r2SCAN ΔSCF on r2SCAN+rVV10 geometries gives a surface N atom (bonded to 2 Si, and to Hf of the adsorbate; 1.5 Å below the adsorbate-free surface's top heavy atom) beside the adsorbed product of the step N-H* + HfI4 → N-HfI3* + HI on β-Si3N4(0001) with 6.0 NH2 and 6.0 NH per nm² (coverage 0.67 per nm²) (remark: its lab check passed, but had no case like this; the product may have lower forms) a N 1s core ionization energy (relative to the vacuum level of the surface with no adsorbate, calibrated using one experimental peak) of 399.91 eV, a N 1s relative binding energy (substrate line set to zero) of -0.51 eV, an initial-state contribution to the substrate-referenced nitrogen 1s binding-energy shift of -0.25 eV and a screening component of the substrate-referenced nitrogen 1s binding-energy shift of -0.26 eV.